{"compound": "Si3N4(0001) (β phase, NH2: 6.0 nm⁻², NH: 6.0 nm⁻²)", "system": "Si atom (in C4H13N2Si; bonded to H and 2 N, and to N of the surface) of the adsorbed product of the step N-SiH2(NEt2)* + NH2 → N-SiH(NH2)(NEt2)* + H (earlier: SiH2(NEt2)2 binds at N-H and loses NEt2 as HNEt2), θ = 0.67 nm⁻²", "method": "r2SCAN ΔSCF on r2SCAN+rVV10 geometries", "remark": "not checked against measurements; the product may have lower forms", "core-level Si 2p3/2 binding-energy shift (relative to Si bonded to 2 H and 2 N in gaseous SiH2(NEt2)2) [eV]": -1.01, "initial-state part of the Si 2p3/2 shift (relative to Si bonded to 2 H and 2 N in gaseous SiH2(NEt2)2) [eV]": -0.16, "final-state (screening) part of the Si 2p3/2 shift (relative to Si bonded to 2 H and 2 N in gaseous SiH2(NEt2)2) [eV]": -0.85}